Computed values

According to PBEsol, LuTiSi [I4/mmm] has a net magnetic moment μ of 0.00 μ_B/atom.

At the r²SCAN+rVV10 level, Pb17BiTi6O36 [Cm] shows a net magnetic moment μ of 0.00 μ_B/atom.

According to r2SCAN, HfGaAl2 [No. 139] has a net magnetic moment μ of 0.00 μ_B/atom.

At the r²SCAN+rVV10 level, Cs2NiAl4Si2 [No. 68] shows a net magnetic moment μ of 0.00 μ_B/atom.

At the r2SCAN level, FeSiP6 [C2/m] shows a net magnetic moment μ of 0.00 μ_B/atom.

According to r2SCAN, RhPt5Ge2 [No. 97] has a net magnetic moment μ of 0.00 μ_B/atom.

At the r2SCAN level, RuIrZn6 [No. 164] shows a net magnetic moment μ of 0.00 μ_B/atom.

At the r²SCAN+rVV10 level, Sc5Te4Se4 [P2/c] shows a net magnetic moment μ of 0.00 μ_B/atom.

According to r2SCAN, MnAl2As3 [R3m] has a net magnetic moment μ of 0.67 μ_B/atom.

According to HSE06, Pt2InS3 [No. 164] has a net magnetic moment μ of 0.00 μ_B/atom.

At the r²SCAN+rVV10 level, Ir2SbAsS2 [P21] shows a net magnetic moment μ of 0.00 μ_B/atom.

According to r2SCAN, SrAg6As2 [P4/mmm] has a net magnetic moment μ of 0.00 μ_B/atom.